[hybrid DFT (HSE06)] ZnMnSiO4 in No. 63: calculated bandgap energy = 3.3 eV
[DFT (r2SCAN)] Sr8Rh3IrO16 in I-4: first-neighbor distance r(Ir–O) = 1.96 Å, first-neighbor distance r(Rh–O) = 1.97 Å, first-neighbor distance r(Sr–O) = 2.44 Å